| crystal | symmetry | case | theory | distance between the Ru-Ru neighbours that the load stretches most (at 17.5% shear strain) [Å] |
|---|---|---|---|---|
| ruthenium monoaluminide (RuAl) | Pm-3m, No. 221 | in shear on (110) along [1-11], other stresses relaxed | r2SCAN | 3.255 |